Calculated properties

Co2RhAl [P4/mmm] by MACE-MPA-0 (machine-learned potential) -> E$_{form}$ -0.3 eV per atom